Calculated properties

## orthorhombic Gd₂TiO₅
r2SCAN shifted to the HSE06 gap results
optical absorption edge at 1 μm⁻¹ (direct transitions only): 5.02 eV
calculated absorption onset energy minus bandgap: 0.21 eV
optical absorption edge at 10 μm⁻¹ (direct transitions only): 5.18 eV
direct optical absorption coefficient α at λ = 589 nm: 0.00 per μm
theoretical maximum power conversion efficiency of a 0.5 μm thick solar cell from direct absorption: 0.0 %

## C₄H₁₄F₅InN₂ in Ibam
r2SCAN+rVV10 shifted to the HSE06 gap results
optical absorption edge at 1 μm⁻¹ (direct transitions only): 7.58 eV
calculated absorption onset energy minus bandgap: 0.10 eV
optical absorption edge at 10 μm⁻¹ (direct transitions only): 8.02 eV
direct optical absorption coefficient α at λ = 589 nm: 0.00 per μm
theoretical maximum power conversion efficiency of a 0.5 μm thick solar cell from direct absorption: 0.0 %

## KBaUBr₆ in P-31c
r2SCAN+U shifted to the HSE06 gap results
optical absorption edge at 1 μm⁻¹ (direct transitions only): 3.20 eV
calculated absorption onset energy minus bandgap: 0.00 eV
optical absorption edge at 10 μm⁻¹ (direct transitions only): 3.50 eV
direct optical absorption coefficient α at λ = 589 nm: 0.00 per μm
theoretical maximum power conversion efficiency of a 0.5 μm thick solar cell from direct absorption: 2.3 %

## C7H5ON in P-1
r2SCAN+rVV10 shifted to the HSE06 gap results
optical absorption edge at 1 μm⁻¹ (direct transitions only): 4.13 eV
calculated absorption onset energy minus bandgap: 0.07 eV
optical absorption edge at 10 μm⁻¹ (direct transitions only): 4.19 eV
direct optical absorption coefficient α at λ = 589 nm: 0.00 per μm
theoretical maximum power conversion efficiency of a 0.5 μm thick solar cell from direct absorption: 0.0 %

## Ca₂(O₂)F₂ in C2/m
r2SCAN shifted to the HSE06 gap results
optical absorption edge at 1 μm⁻¹ (direct transitions only): 7.46 eV
calculated absorption onset energy minus bandgap: 2.55 eV
optical absorption edge at 10 μm⁻¹ (direct transitions only): 8.78 eV
direct optical absorption coefficient α at λ = 589 nm: 0.00 per μm
theoretical maximum power conversion efficiency of a 0.5 μm thick solar cell from direct absorption: 0.0 %

## LiGeVO₅ in P2₁/m
r2SCAN shifted to the HSE06 gap results
optical absorption edge at 1 μm⁻¹ (direct transitions only): 4.17 eV
calculated absorption onset energy minus bandgap: 0.31 eV
optical absorption edge at 10 μm⁻¹ (direct transitions only): 4.24 eV
direct optical absorption coefficient α at λ = 589 nm: 0.00 per μm
theoretical maximum power conversion efficiency of a 0.5 μm thick solar cell from direct absorption: 0.0 %

## C6H4CdN6O8Pb2 in C2/c
r2SCAN+rVV10 shifted to the HSE06 gap results
optical absorption edge at 1 μm⁻¹ (direct transitions only): 5.25 eV
calculated absorption onset energy minus bandgap: 0.15 eV
optical absorption edge at 10 μm⁻¹ (direct transitions only): 5.58 eV
direct optical absorption coefficient α at λ = 589 nm: 0.00 per μm
theoretical maximum power conversion efficiency of a 0.5 μm thick solar cell from direct absorption: 0.0 %

## C₁₅H₁₈N₄O₂ in P-1
r2SCAN+rVV10 shifted to the HSE06 gap results
optical absorption edge at 1 μm⁻¹ (direct transitions only): 4.64 eV
calculated absorption onset energy minus bandgap: 0.04 eV
optical absorption edge at 10 μm⁻¹ (direct transitions only): 4.77 eV
direct optical absorption coefficient α at λ = 589 nm: 0.00 per μm
theoretical maximum power conversion efficiency of a 0.5 μm thick solar cell from direct absorption: 0.0 %

## CsSbO₃ in R-3
r2SCAN+rVV10 shifted to the HSE06 gap results
optical absorption edge at 1 μm⁻¹ (direct transitions only): 4.88 eV
calculated absorption onset energy minus bandgap: 0.49 eV
optical absorption edge at 10 μm⁻¹ (direct transitions only): 5.33 eV
direct optical absorption coefficient α at λ = 589 nm: 0.00 per μm
theoretical maximum power conversion efficiency of a 0.5 μm thick solar cell from direct absorption: 0.0 %

## TlCaVF₆ in Imma
r2SCAN+U shifted to the HSE06 gap results
optical absorption edge at 1 μm⁻¹ (direct transitions only): 5.82 eV
calculated absorption onset energy minus bandgap: 2.21 eV
optical absorption edge at 10 μm⁻¹ (direct transitions only): 5.92 eV
direct optical absorption coefficient α at λ = 589 nm: 0.00 per μm
theoretical maximum power conversion efficiency of a 0.5 μm thick solar cell from direct absorption: 0.1 %

## Sr2ScNbO6 in P21/c
r2SCAN shifted to the HSE06 gap results
optical absorption edge at 1 μm⁻¹ (direct transitions only): 4.79 eV
calculated absorption onset energy minus bandgap: 0.20 eV
optical absorption edge at 10 μm⁻¹ (direct transitions only): 5.02 eV
direct optical absorption coefficient α at λ = 589 nm: 0.00 per μm
theoretical maximum power conversion efficiency of a 0.5 μm thick solar cell from direct absorption: 0.0 %

## Rb2Sb2OF10 in P21/c
r2SCAN shifted to the HSE06 gap results
optical absorption edge at 1 μm⁻¹ (direct transitions only): 6.59 eV
calculated absorption onset energy minus bandgap: 0.31 eV
optical absorption edge at 10 μm⁻¹ (direct transitions only): 7.40 eV
direct optical absorption coefficient α at λ = 589 nm: 0.00 per μm
theoretical maximum power conversion efficiency of a 0.5 μm thick solar cell from direct absorption: 0.0 %

## EuBO₃ (europium orthoborate) in P-1
r2SCAN shifted to the HSE06 gap results
optical absorption edge at 1 μm⁻¹ (direct transitions only): 2.85 eV
calculated absorption onset energy minus bandgap: 0.04 eV
optical absorption edge at 10 μm⁻¹ (direct transitions only): 2.88 eV
direct optical absorption coefficient α at λ = 589 nm: 0.00 per μm
theoretical maximum power conversion efficiency of a 0.5 μm thick solar cell from direct absorption: 6.3 %

## C₁₇H₁₀N₂O₄ in P-1
r2SCAN+rVV10 shifted to the HSE06 gap results
optical absorption edge at 1 μm⁻¹ (direct transitions only): 4.15 eV
calculated absorption onset energy minus bandgap: 0.28 eV
optical absorption edge at 10 μm⁻¹ (direct transitions only): 4.44 eV
direct optical absorption coefficient α at λ = 589 nm: 0.00 per μm
theoretical maximum power conversion efficiency of a 0.5 μm thick solar cell from direct absorption: 0.0 %

## (NH₄)₂ZnF₄ in P2₁/c
r2SCAN+rVV10 shifted to the HSE06 gap results
optical absorption edge at 1 μm⁻¹ (direct transitions only): 8.29 eV
calculated absorption onset energy minus bandgap: 1.56 eV
optical absorption edge at 10 μm⁻¹ (direct transitions only): 8.66 eV
direct optical absorption coefficient α at λ = 589 nm: 0.00 per μm
theoretical maximum power conversion efficiency of a 0.5 μm thick solar cell from direct absorption: 0.0 %

## FePO₄ (ferric phosphate) in Pc
r2SCAN+U shifted to the HSE06 gap results
optical absorption edge at 1 μm⁻¹ (direct transitions only): 4.38 eV
calculated absorption onset energy minus bandgap: 0.02 eV
optical absorption edge at 10 μm⁻¹ (direct transitions only): 4.44 eV
direct optical absorption coefficient α at λ = 589 nm: 0.00 per μm
theoretical maximum power conversion efficiency of a 0.5 μm thick solar cell from direct absorption: 0.0 %

## RbNdF₄ in Pnma
r2SCAN shifted to the HSE06 gap results
remark: 4f levels left out
optical absorption edge at 1 μm⁻¹ (direct transitions only): 9.29 eV
calculated absorption onset energy minus bandgap: 0.15 eV
optical absorption edge at 10 μm⁻¹ (direct transitions only): 9.96 eV
direct optical absorption coefficient α at λ = 589 nm: 0.00 per μm
theoretical maximum power conversion efficiency of a 0.5 μm thick solar cell from direct absorption: 0.0 %

## KCm₂NbO₆ in C2/m
r2SCAN shifted to the HSE06 gap results
optical absorption edge at 1 μm⁻¹ (direct transitions only): 4.84 eV
calculated absorption onset energy minus bandgap: 0.64 eV
optical absorption edge at 10 μm⁻¹ (direct transitions only): 5.09 eV
direct optical absorption coefficient α at λ = 589 nm: 0.00 per μm
theoretical maximum power conversion efficiency of a 0.5 μm thick solar cell from direct absorption: 0.0 %

## RbAg₂Be₂F₇ in R32
r2SCAN shifted to the HSE06 gap results
optical absorption edge at 1 μm⁻¹ (direct transitions only): 4.97 eV
calculated absorption onset energy minus bandgap: 0.67 eV
optical absorption edge at 10 μm⁻¹ (direct transitions only): 6.20 eV
direct optical absorption coefficient α at λ = 589 nm: 0.00 per μm
theoretical maximum power conversion efficiency of a 0.5 μm thick solar cell from direct absorption: 0.0 %

## Hg3MnS2F6 in P-3m1
r2SCAN+U+rVV10 shifted to the HSE06 gap results
optical absorption edge at 1 μm⁻¹ (direct transitions only): 4.86 eV
calculated absorption onset energy minus bandgap: 0.59 eV
optical absorption edge at 10 μm⁻¹ (direct transitions only): 5.03 eV
direct optical absorption coefficient α at λ = 589 nm: 0.00 per μm
theoretical maximum power conversion efficiency of a 0.5 μm thick solar cell from direct absorption: 0.0 %

## LiAlSi4O10 in P2/c
r2SCAN shifted to the HSE06 gap results
optical absorption edge at 1 μm⁻¹ (direct transitions only): 8.71 eV
calculated absorption onset energy minus bandgap: 1.46 eV
optical absorption edge at 10 μm⁻¹ (direct transitions only): 9.15 eV
direct optical absorption coefficient α at λ = 589 nm: 0.00 per μm
theoretical maximum power conversion efficiency of a 0.5 μm thick solar cell from direct absorption: 0.0 %

## Al₇S₁₀ in R32
r2SCAN shifted to the HSE06 gap results
optical absorption edge at 1 μm⁻¹ (direct transitions only): 3.85 eV
calculated absorption onset energy minus bandgap: 0.17 eV
optical absorption edge at 10 μm⁻¹ (direct transitions only): 4.97 eV
direct optical absorption coefficient α at λ = 589 nm: 0.00 per μm
theoretical maximum power conversion efficiency of a 0.5 μm thick solar cell from direct absorption: 0.2 %

## Bi₇Ta₃O₁₈ in P1
r2SCAN shifted to the HSE06 gap results
optical absorption edge at 1 μm⁻¹ (direct transitions only): 3.99 eV
calculated absorption onset energy minus bandgap: 0.32 eV
optical absorption edge at 10 μm⁻¹ (direct transitions only): 4.40 eV
direct optical absorption coefficient α at λ = 589 nm: 0.00 per μm
theoretical maximum power conversion efficiency of a 0.5 μm thick solar cell from direct absorption: 0.0 %

## KPbSCl in R3m
r2SCAN+rVV10 shifted to the HSE06 gap results
optical absorption edge at 1 μm⁻¹ (direct transitions only): 3.24 eV
calculated absorption onset energy minus bandgap: 0.18 eV
optical absorption edge at 10 μm⁻¹ (direct transitions only): 3.92 eV
direct optical absorption coefficient α at λ = 589 nm: 0.00 per μm
theoretical maximum power conversion efficiency of a 0.5 μm thick solar cell from direct absorption: 2.3 %